DFT results

| crystal | symmetry | theory | shifted charge neutrality level (CNL) above the VBM [eV] |
|---|---|---|---|
| Cd4 S1 Se1 Te2 | I-4 | derived from HSE06 and from an estimate of the branch point (r2SCAN) | 1.264 |